When bis(diethylamino)silane adsorbed on methylated amorphous SiO2 (a model of SiOCH), with 2.8 Si-CH3 and 1.4 OH per nm² (1.45 nm² cell, gas at 10 Pa) is calculated with transition-state theory on ωB97M-V//r2SCAN+rVV10 (remark: not checked against measurements; one patch of a glass that a learned potential made; the slab may have a lower form), the log₁₀ of the equilibrium fractional surface coverage of the undissociated molecule at 250 °C, reactions excluded is -6.0.